Computed values

| Compound | Symmetry | Case | Method | Result |
|---|---|---|---|---|
| Zr2Pd9Cu | No. 123 | Ti replacing Zr, site fraction 1/4 | HSE06 | DOS near E_F (about ±0.4 eV) 0.401 states/eV per atom |
| Sr2FeMoO6 (SFMO) | No. 87 | (100) surface, 5.5 Å thick | LDA | DOS near E_F (about ±0.2 eV) 0.437 states/eV per atom; DOS spin polarization near E_F -99.92 %; largest on-site spin moment 3.456 μB |